Q: What does r²SCAN+rVV10 give for a surface O atom (bonded to H and Si, and to Ga of the adsorbate; donating an H bond to O; level with the adsorbate-free surface's top heavy atom) beside the adsorbed product of the step O-GaMe2* + O3 → O-GaMe(CH2-OOOH)* (earlier: GaMe3 binds at O-H and loses Me as CH4) on (101) surface of α-cristobalite SiO2 with a single-silanol density of 4.9 nm⁻² (surface coverage 0.61 nm⁻²) (remark: the product may have lower forms)?
A: The interatomic distance between bonded O and H atoms is 0.97 Å, the interatomic distance between bonded O and Si atoms is 1.67 Å, the substrate–adsorbate bond distance d(O–Ga) is 2.26 Å and the H-bond distance between its own H and the accepting O atom is 2.30 Å.